First-principles data

| Compound | Space group | System | Functional | Remark | Result |
|---|---|---|---|---|---|
| UB2O6 | - | two-dimensional crystal | DFT (r2SCAN) | - | ionization potential 8.26 eV |
| Fr4TlBr5 | I4 | - | hybrid DFT (HSE06) | - | calculated minimum direct band gap 4.868 eV |
| PdCu4 | C2/m | - | DFT (PBEsol) | doubtful: it relaxed to a cell whose proportions differ from the given one's by over 8% | elastic stiffness coefficient c33 212.3 GPa; elastic stiffness coefficient c44 84.38 GPa; Poisson's ratio (Hill) 0.358; aggregate compressional wave velocity VP 5.005 km/s; transverse sound velocity vt of the polycrystalline aggregate 2.353 km/s; Debye temperature ΘD from the average sound velocity 344.1 K |
| CaPdPtGe2(1 0 0) surface | P4/nmm | 8.6 Å slab | SG4 | - | WF 3.98 eV |
| Ca2Nb3O8 | C2/m | neutral point defect V_Nb (site 2 of 2), pure-element reservoirs, 26-atom supercell | MACE-MPA-0 (machine-learned potential) | - | formation energy 0.15 eV |
| TiCoGe | P31m | point defect Pd_Ge (next to 3 Co and 6 Ti), 1-in-9 replacement | hybrid DFT (HSE06) | - | density of states N(E) averaged over approximately EF ± 0.4 eV 0.299 states/eV per atom; spin polarization near the Fermi level 10.17 %; cell spin magnetic moment 12.42 μB; maximum site-projected spin moment 1.775 μB |
| Ba2Sn3O8(1 1 0) surface | C2/m | 5.7 Å slab | hybrid DFT (HSE06) | - | ionization potential 5.81 eV |
| PdNi2Al3 | P4/mmm | (101) surface, 11.1 Å film | DFT (LDA) | - | WF 4.66 eV |
| PtNi3CuAl3 | P4mm | point defect Rh_Pt, 1-in-4 replacement | DFT (r2SCAN) | - | a-axis lattice constant 2.898 angstrom; unit cell dimension c 11.52 angstrom; mean distance between the dopant and its 14 nearest neighbours 2.727 angstrom; atomic volume change ΔΩ/Ω0 -0.409 % |
| β-TeO3 | - | vanadium-on-Te substitution, 1-in-8 replacement | DFT (r2SCAN) | - | cell spin magnetic moment 1 μB; maximum site-projected spin moment 0.122 μB |
| VSn2S4Se2 | C2/m | two-dimensional crystal, 1L | r2SCAN+D3(BJ) | - | density of states N(E) averaged over approximately EF ± 0.2 eV 0.135 states/eV per atom; spin polarization near the Fermi level 64.15 %; maximum site-projected spin moment 1.172 μB |
| Ga4AlBAs4Sb2 | Cm | - | DFT (PBEsol) | - | hole effective mass mh* harmonically averaged over directions 0.088 m₀; G_VRH 43.57 GPa; VRH Young's modulus 108.1 GPa; highest Gamma-point phonon wavenumber of the calculated cell 538.0 cm⁻¹; E_mix (ref. Ga2BAs2Sb and Ga2AlAs2Sb, both Imm2) 17.61 meV atom⁻¹; Poisson's ratio (Hill) 0.241 |
| beta-Y2Si2O7 | - | point defect Sn_Y, 1-in-6 replacement | r2SCAN+rVV10 | - | cell spin magnetic moment 1 μB; maximum site-projected spin moment 0.245 μB |
| BaMoW2Se3 | P21/m | - | DFT (PBEsol) | - | formation energy -0.71 eV/atom |
| Ti4AgIn3 | Fmmm | point defect Zn_In (next to 4 Ag and 8 Ti), 1-in-12 replacement | DFT (r2SCAN) | - | density of states N(E) averaged over approximately EF ± 0.4 eV 0.965 states/eV per atom |
| Hf3Zr2Ge3 | P63/mcm | point defect As_Ge, 1-in-12 replacement | hybrid DFT (HSE06) | - | substitution energy -0.52 eV |
| Rh3Ga | - | (111)-oriented slab, thickness ≈ 13 Å, Pt substituted for the outermost Ga | rev-vdW-DF2 | - | WF 5.55 eV |
| Sc4Ru7Ge6 | Im-3m | point defect Mn_Ru (6-fold site), 1-in-14 replacement | SevenNet-l3i5 (machine-learned potential) | - | substitution energy 0.68 eV |
| Ca4LaB3O10 | Cm | point defect S_O (site 2 of 6), 1-in-20 replacement | HISS | - | calculated largest energy gap near the Fermi level 6.358 eV; calculated energy of the lowest unoccupied state relative to the highest occupied state 6.358 eV |
| TaPt(0 0 1) surface | Pmma | 10.0 Å slab | DFT (r2SCAN) | - | γ_surf 2.46 J m-2 |
| Hf3Mo2Pd | Cmmm | neutral point defect Mo_Pd, 24-atom simulation cell | r2SCAN+D3(BJ)-ATM | - | density of states N(E) averaged over approximately EF ± 0.4 eV 1.043 states/eV per atom |
| high-pressure clinoenstatite (MgSiO3) | C2/c | Sb substituting for Si, 25% Sb | WC | - | cell spin magnetic moment 0.989 μB; maximum site-projected spin moment 0.271 μB |
| ordered Hf2.5Ti0.5MoN4 | P2/m | - | SOGGA | - | density of states N(E) averaged over approximately EF ± 0.4 eV 0.420 states/eV per atom |
| ordered RbNa0.5Li0.5CuAs | Pm | - | DFT (PBEsol) | - | calculated band gap Eg 0.64 eV |